Computed values

Compound  Space group  Theory  Result
monoclinic ZnMoF6  C2/m  r2SCAN+U shifted to the HSE06 gap  589 nm refractive index along an indicatrix axis inclined at 53° to a 1.56; refractive index for 589 nm light polarised parallel to the b-axis 1.61; refractive index at 589 nm at 19° to the c axis 1.61
monoclinic ordered W0.5Mo0.5O3  P21/c  DFT-r2SCAN  enthalpy of formation -2.12 eV atom⁻¹
tetragonal CsScCl2F2  P4/mmm  r2SCAN+rVV10  hull distance 18 meV per atom; cohesive energy 4.84 eV atom⁻¹; D_calc 3.30 g cm⁻³
rhombohedral LaNiPdGa  R3m  DFT-r2SCAN  plasma frequency ωp 4.87 eV; Fermi velocity vF (rms) 5.26 ×10⁵ m/s; bulk resistivity × electron mean free path 12.3 ×10⁻¹⁶ Ω m²; ħω_p,min 3.38 eV; largest principal value of ωp 5.47 eV; best-axis ρλ 10.2 ×10⁻¹⁶ Ω m²